At the HSE06 with spin–orbit coupling level, hole-type charge carriers in ordered Ba₀.₂₅Sr₀.₇₅O (Cmmm, #65) shows a S at carrier concentration 1e+18 cm⁻³ and T = 600 K of 795 μV K⁻¹, a S at carrier concentration 1e+19 cm⁻³ and T = 600 K of 597 μV K⁻¹, a S at carrier concentration 1e+20 cm⁻³ and T = 600 K of 401 μV K⁻¹ and a S at carrier concentration 1e+21 cm⁻³ and T = 600 K of 220 μV K⁻¹. According to r²SCAN with spin–orbit coupling, holes in Sr2Ta2O7 (Cmc21) has a S at carrier concentration 1e+18 cm⁻³ and T = 600 K of 777 μV K⁻¹, a S at carrier concentration 1e+19 cm⁻³ and T = 600 K of 578 μV K⁻¹, a S at carrier concentration 1e+20 cm⁻³ and T = 600 K of 381 μV K⁻¹ and a S at carrier concentration 1e+21 cm⁻³ and T = 600 K of 190 μV K⁻¹. According to r²SCAN with spin–orbit coupling, electrons in Bi6HfO8(PO4)2 (C2) has a S at carrier concentration 1e+18 cm⁻³ and T = 600 K of -597 μV K⁻¹, a S at carrier concentration 1e+19 cm⁻³ and T = 600 K of -399 μV K⁻¹, a S at carrier concentration 1e+20 cm⁻³ and T = 600 K of -204 μV K⁻¹ and a S at carrier concentration 1e+21 cm⁻³ and T = 600 K of -39 μV K⁻¹. According to r²SCAN with spin–orbit coupling, holes in Ca5Ge2N6 (C2/c) has a S at carrier concentration 1e+18 cm⁻³ and T = 600 K of 698 μV K⁻¹, a S at carrier concentration 1e+19 cm⁻³ and T = 600 K of 500 μV K⁻¹, a S at carrier concentration 1e+20 cm⁻³ and T = 600 K of 303 μV K⁻¹ and a S at carrier concentration 1e+21 cm⁻³ and T = 600 K of 120 μV K⁻¹. According to HSE06 with spin–orbit coupling, hole-type charge carriers in Ba₂NSbZn (P2₁/m, #11) has a S at carrier concentration 1e+18 cm⁻³ and T = 600 K of 546 μV K⁻¹, a S at carrier concentration 1e+19 cm⁻³ and T = 600 K of 348 μV K⁻¹, a S at carrier concentration 1e+20 cm⁻³ and T = 600 K of 161 μV K⁻¹ and a S at carrier concentration 1e+21 cm⁻³ and T = 600 K of 31 μV K⁻¹. According to r²SCAN with spin–orbit coupling, electrons in RbErS2 (R-3m) has a S at carrier concentration 1e+18 cm⁻³ and T = 600 K of -620 μV K⁻¹, a S at carrier concentration 1e+19 cm⁻³ and T = 600 K of -422 μV K⁻¹, a S at carrier concentration 1e+20 cm⁻³ and T = 600 K of -230 μV K⁻¹ and a S at carrier concentration 1e+21 cm⁻³ and T = 600 K of -80 μV K⁻¹. At the HSE06 with spin–orbit coupling level, mobile electrons in ordered Mg₀.₂₅Cd₀.₅Zn₀.₂₅Se (I-4, #82) shows a S at carrier concentration 1e+18 cm⁻³ and T = 600 K of -343 μV K⁻¹, a S at carrier concentration 1e+19 cm⁻³ and T = 600 K of -161 μV K⁻¹ and a S at carrier concentration 1e+20 cm⁻³ and T = 600 K of -49 μV K⁻¹. At the HSE06 with spin–orbit coupling level, mobile electrons in O₄ScTa (P2₁/c, #14) shows a S at carrier concentration 1e+18 cm⁻³ and T = 600 K of -613 μV K⁻¹, a S at carrier concentration 1e+19 cm⁻³ and T = 600 K of -415 μV K⁻¹, a S at carrier concentration 1e+20 cm⁻³ and T = 600 K of -225 μV K⁻¹ and a S at carrier concentration 1e+21 cm⁻³ and T = 600 K of -62 μV K⁻¹. At the r²SCAN with spin–orbit coupling level, mobile electrons in ordered CuAlSe₁.₅S₀.₅ (C2, #5) shows a S at carrier concentration 1e+18 cm⁻³ and T = 600 K of -369 μV K⁻¹, a S at carrier concentration 1e+19 cm⁻³ and T = 600 K of -184 μV K⁻¹ and a S at carrier concentration 1e+20 cm⁻³ and T = 600 K of -72 μV K⁻¹. According to HSE06 with spin–orbit coupling, holes in MgSc2HfS6 (R3) has a S at carrier concentration 1e+18 cm⁻³ and T = 600 K of 602 μV K⁻¹, a S at carrier concentration 1e+19 cm⁻³ and T = 600 K of 406 μV K⁻¹, a S at carrier concentration 1e+20 cm⁻³ and T = 600 K of 228 μV K⁻¹ and a S at carrier concentration 1e+21 cm⁻³ and T = 600 K of 105 μV K⁻¹. At the HSE06 with spin–orbit coupling level, hole-type charge carriers in BeS₂Zn (Pna2₁, #33) shows a S at carrier concentration 1e+18 cm⁻³ and T = 600 K of 648 μV K⁻¹, a S at carrier concentration 1e+19 cm⁻³ and T = 600 K of 451 μV K⁻¹, a S at carrier concentration 1e+20 cm⁻³ and T = 600 K of 261 μV K⁻¹ and a S at carrier concentration 1e+21 cm⁻³ and T = 600 K of 107 μV K⁻¹. At the HSE06 with spin–orbit coupling level, mobile electrons in delta-O₇Si₂Y₂ (Pnma, #62) shows a S at carrier concentration 1e+18 cm⁻³ and T = 600 K of -487 μV K⁻¹, a S at carrier concentration 1e+19 cm⁻³ and T = 600 K of -291 μV K⁻¹ and a S at carrier concentration 1e+20 cm⁻³ and T = 600 K of -121 μV K⁻¹.